Calculated properties

compound	space group	method	share of polar phonons in the pure crystal's scattering of holes at 600 K [%]	ratio of the best axis's peak power factor with holes at 600 K by AMSET to the worst axis's at that doping	peak power factor with holes at 600 K by AMSET along the best axis [μW/(cm K²)]	conductivity with 10¹⁹ holes per cm³ at 600 K by AMSET [S/cm]	mobility with 10¹⁹ holes per cm³ at 600 K by AMSET [cm²/(V s)]
HfSnTe4	Cmc21	AMSET without the carriers' screening of phonons (r2SCAN's bands fitted to HSE06's, with spin-orbit coupling)	95	2.2	14.5	93	56
Zn3TeSe2	Cc	AMSET without the carriers' screening of phonons (r2SCAN's bands fitted to HSE06's, with spin-orbit coupling)	95	1.4	12.2	26	16
monoclinic Sr2P2Se6	P21/c	AMSET without the carriers' screening of phonons (r2SCAN's bands fitted to HSE06's, with spin-orbit coupling)	97	2.7	3.1	2	1
chalcopyrite zinc silicon arsenide	-	AMSET without the carriers' screening of phonons (r2SCAN's bands fitted to HSE06's, with spin-orbit coupling)	89	1.1	41.6	119	74
tetragonal ZnSrPF	P4/nmm	AMSET without the carriers' screening of phonons (r2SCAN's bands fitted to HSE06's, with spin-orbit coupling)	96	633.7	25.6	13	8
hexagonal Ba3IrC3N3	P63/m	AMSET without the carriers' screening of phonons (r2SCAN's bands fitted to HSE06's, with spin-orbit coupling)	97	9.4	9.7	2	1
monoclinic Mg2BN2Br	C2/c	AMSET without the carriers' screening of phonons (r2SCAN's bands fitted to HSE06's, with spin-orbit coupling)	97	4.6	3.3	1	1
Hg2Zn2TeS3	C2	AMSET without the carriers' screening of phonons (r2SCAN's bands fitted to HSE06's, with spin-orbit coupling)	96	1.3	9.0	17	11